| crystal | case | theory | remark | built-in potential difference at zero D field (electron SBH, top minus bottom) [V] |
|---|---|---|---|---|
| ferroelectric Pca2_1 Hf0.5Zr0.5O2(001) film sandwiched between Mo(110) electrodes under short-circuit conditions | thickness 8 cation planes, ordered alloy, bcc Mo electrodes strained onto the film, abrupt single-domain, P with respect to cubic fluorite, top interface with its first electrode layer replaced by Ru | LDA on r2SCAN+rVV10 geometries | not checked against measurements; an electrode reconstructed; such voltages were far off in lab checks, mostly with the wrong sign | 0.57 |